Simulation summary

Within r2SCAN+rVV10, a surface O atom (bonded to Ir, and to C and Si of the adsorbate; 1.1 Å above the adsorbate-free surface's top heavy atom) beside reacted SiMe3(NMe2) (split into C4H12NSi (on Ir and O) and CH3 (on O)) on Ir(111) with one fcc-bound O atom per four top-layer Ir atoms (2×2 periodicity) (surface coverage 0.98 nm⁻²) (remark: other products may be lower) is found to have an oxygen–iridium bond length of 2.38 Å, a d(O–C_ads) of 1.44 Å and a d(O–Si_ads) of 1.67 Å. Within transition-state theory on r2SCAN+rVV10, the reaction PhPO3H2 → C6H6O3P* + H* (by C-H scission; PhPO3H2 = phenylphosphonic acid) on clean (110) surface of tungsten (surface cell area 1.13 nm², p = 10 Pa) (remark: this method missed its lab check on sticking probabilities; with estimated vibrations) is found to have a log10 of the pre-exponential factor for the reaction from the adsorbed state in s⁻¹ at 250 °C of 12.9 and a log k (base 10, k in s⁻¹) for the surface reaction from the adsorbed state at 250 °C of 4.6. the aqueous-phase conversion of [Co(H2O)6]³⁺ to [Co(C5H7O2)(H2O)4]²⁺ by uptake of C5H7O2⁻ and loss of 2 H2O (ligand, in any protonation state: acetylacetonate) was studied in LC-ωPBE-D3(BJ)/SMD//B3LYP-D4 with no outer waters (remark: the same calculation in ωB97M-V/SMD missed its lab check; the method's mean absolute error on like measurements is 8.8 log units; a ligand is largely a radical, so the oxidation state is only formal), where its log10 of the complex formation constant at 25 °C equals 38.2. RuO2 on the (10-11) surface of ruthenium was studied in detailed balance with unit sticking on r2SCAN+rVV10//rev-vdW-DF2 (remark: the same calculation in rev-vdW-DF2 missed its lab check on binding energies), where its lg(k_des/s⁻¹) at T = 200 °C equals -53.5, its lg(k_des/s⁻¹) at T = 300 °C equals -41.0 and its lg(k_des/s⁻¹) at T = 400 °C equals -32.3. monoclinic (P21/c) Hf0.5Zr0.5O2 with Ca on 3.12% of the cation sites and compensating vacancies on 1.56% of the O sites (clamped to the polar phase's (001) plane at 0% biaxial strain, in its own lowest orientation, one quasi-random Zr16Hf15CaO63 cell) was studied in r2SCAN (remark: not checked against measurements), where its energy relative to the polar orthorhombic Pca2_1 film equals -40.3 meV per formula unit. Within HSE06, a chlorine atom occupying a selenium lattice site (Cl_Se) in monoclinic arsenic selenide (P21/c, No. 14) (Wyckoff position 4e, coordinated by 2 As at 2.41 Å on average) (remark: this method missed its lab check) is found to have a charge-state transition level (+/0) referenced to the VBM of 1.08 eV, a charge-state transition level (+/0) under the CBM of 0.98 eV, a charge-state transition level (0/-) referenced to the VBM of 1.66 eV and a charge-state transition level (0/-) under the CBM of 0.40 eV. Within harmonic transition-state theory on r2SCAN+rVV10//rev-vdW-DF2, dissociation of adsorbed CH2CH into C2H2* and H* on Si-terminated t-WSi2(112) (tetragonal) (remark: the same calculation in rev-vdW-DF2 missed its lab check on barriers) is found to have a lg(k_fwd/s⁻¹) at 200 °C of -2.4, a lg(k_fwd/s⁻¹) at 300 °C of 0.2, a lg(k_fwd/s⁻¹) at 400 °C of 2.1 and a log10 of the site-normalized backward rate constant in s⁻¹ at unit coverages, 300 °C of -1.8. An aluminum atom occupying a carbon lattice site (Al_C) in 4H-silicon carbide (4H, C(h) site, charge state +1, 2 unpaired electrons, free-carrier scattering neglected, defect concentration 1×10²⁰ cm⁻³, directionally averaged) was studied in HSE06 (partly with r2SCAN force constants) + T-matrix and Boltzmann transport (remark: the same calculation in r2SCAN missed its lab check on dopants that give free carriers; the defect's scattering is probably a little low; leaves out scattering by the defect's spin or reorientation; from a small supercell, whose images affect the defect strongly), where its relative decrease in lattice thermal conductivity κ_L at 300 K equals 64 % and its defect-induced thermal resistivity at 300 K equals 3.8 m K/kW. the gas-phase dissociative ionization e⁻ + GeCl3(NHtBu) → GeCl3 + NHtBu⁺ (rearranged) + 2 e⁻ was studied in PBE0-D3(BJ)//ωB97X-D3(BJ) (remark: not checked against measurements), where its thermodynamic threshold energy at 0 K equals 8.17 eV. the gas-phase dissociative ionization e⁻ + Mo(NtBu)(OH) → Mo(NtBu)⁺ + OH + 2 e⁻ was studied in ωB97M-V//ωB97X-D3(BJ) (remark: not checked against measurements), where its thermodynamic threshold energy at 0 K equals 11.01 eV. Within PBEsol (partly with r2SCAN force constants) + T-matrix and Boltzmann transport, a nickel atom occupying a tin lattice site (Ni_Sn) in cassiterite (tin dioxide) (neutral defects, 1 × 10²⁰ cm⁻³, 300 K, RTA) (remark: the same calculation in r2SCAN missed its lab check) is found to have a phonon frequency at 50% cumulative lattice thermal conductivity of 2.6 THz and a cutoff phonon mean free path for 50% accumulation of κ_lat of 69 nm. Ge–Ge scission by F⁻ in aqueous media (germanium modeled as the GeH(GeH3)(OH)–GeH3 cluster) (direct mechanism with no adduct intermediate, 3 additional explicit waters, etchant concentration 1 mol/L) was studied in LC-ωPBE-D3(BJ)/SMD//B3LYP-D4 (remark: this method missed its lab check), where its reactant-complex free energy at 25 °C, referenced to the free reactants equals 31.2 kJ mol⁻¹, its Gibbs free energy of the first transition state (Ge-F bond formation and Ge-Ge bond cleavage) relative to the separated reactants at 25 °C equals 137.5 kJ mol⁻¹, its free energy at 25 °C of the bond-cleaved intermediate with a new group on the centre, relative to the isolated reactants equals 128.9 kJ mol⁻¹, its Gibbs free energy change from the isolated reactants to the second transition state (hydrogen transfer) at 25 °C equals 138.9 kJ mol⁻¹ and its Gibbs free energy of the product complex relative to the separated reactants at 25 °C equals 54.1 kJ mol⁻¹. Within ωB97M-V//ωB97X-D3(BJ), the gas-phase EI fragmentation pathway AlCl2(OSiH3) + e⁻ → [AlCl2]⁺ + SiH3O + 2e⁻ (remark: not checked against measurements) is found to have a thermodynamic threshold energy at 0 K of 13.44 eV. Within PBEsol on r2SCAN+rVV10 geometries, perovskite SrTiO3 with 1 Ti replaced by Zr in a supercell of 4 formula units (coherent (111) film in the P1 phase at -2% in-plane strain, pseudocubic frame with a ≤ b ≤ c) (remark: not checked against measurements; for one orientation of the dopants) is found to have an average titanium Born charge along a of 6.85 e, an average Born effective charge of Ti along the b axis of 6.90 e, a mean Z*_cc(Ti) of 6.54 e, an average oxygen Born charge along a of -3.08 e, an average Born effective charge of O along the b axis of -3.10 e and a mean Z*_cc(O) of -3.05 e. Within r2SCAN ΔSCF, a zirconium–vacancy defect pair (Zr_Si–V_O) in quartz (silica) (P3221, No. 154) (charge 0, atom: Zr with 3 O at 1.92 to 1.94 Å, part of the defect) (remark: such values missed their lab check, which had only other elements) is found to have a Zr 3d core-level shift with respect to Zr_Si in the 0 charge state of -0.21 eV, an initial-state Zr 3d binding-energy shift with respect to the Zr_Si defect with charge 0 of 0.22 eV and a core-hole screening contribution to the Zr 3d binding-energy shift with respect to substitutional Zr_Si with charge 0 of -0.43 eV. amorphous InGaZnO4 with an O vacancy, quenched at a rate of 3 K/ps (averaged over sites) was studied in r2SCAN (remark: a learned potential made the glass; not checked against measurements; the RPA puts such levels lower in energy; leaves out sites that trap nothing, so probably too deep for the whole film; some of its traps are shallow in r2SCAN, and may ionise in a larger cell), where its charge-state transition level (2+/0) under the CBM equals -0.28 eV, its thermodynamic transition level ε(+2/0) measured downwards from the CBM, after any downhill hop in each charge state equals -0.42 eV and its trap depth of ε(+2/0) below the CBM, no hop between the two charge states equals -0.07 eV.